{"formula": "rhombohedral Cs₂ZrB₂O₆", "sg": "R-3m", "xc": "r2SCAN+rVV10", "nearest neighbours (B–O) [Å]": 1.38, "nearest neighbours (Zr–O) [Å]": 2.10, "nearest neighbours (Cs–O) [Å]": 2.97}
{"formula": "tetragonal SFRO (Sr₂FeReO₆)", "sg": "I4/m", "xc": "DFT-r2SCAN", "nearest neighbours (Re–O) [Å]": 1.94, "nearest neighbours (Fe–O) [Å]": 2.02, "nearest neighbours (Sr–O) [Å]": 2.63}
{"formula": "rhombohedral GaPtCa₂", "sg": "R3m", "xc": "r2SCAN+rVV10", "nearest neighbours (Pt–Ga) [Å]": 2.50, "nearest neighbours (Ca–Ga) [Å]": 3.08, "nearest neighbours (Ca–Pt) [Å]": 3.08}
{"formula": "triclinic Mn₃O₅", "sg": "P-1", "xc": "DFT-r2SCAN", "nearest neighbours (Mn–O) [Å]": 1.86}
{"formula": "tetragonal Cu₃SmBa₂O₆", "sg": "P4/mmm", "xc": "DFT-r2SCAN", "nearest neighbours (Cu–O) [Å]": 1.80, "nearest neighbours (Sm–O) [Å]": 2.44, "nearest neighbours (Ba–O) [Å]": 2.78}
{"formula": "InSCl", "sg": "P21/c", "xc": "r2SCAN+rVV10", "nearest neighbours (In–S) [Å]": 2.49, "nearest neighbours (In–Cl) [Å]": 2.65}
{"formula": "orthorhombic molybdenum trioxide (MoO₃)", "sg": "Pna2₁", "xc": "DFT-r2SCAN", "nearest neighbours (Mo–O) [Å]": 1.73}
{"formula": "monoclinic VTa₂Te₆", "sg": "C2/m", "xc": "r2SCAN+rVV10", "nearest neighbours (Ta–Te) [Å]": 2.65, "nearest neighbours (V–Te) [Å]": 2.78}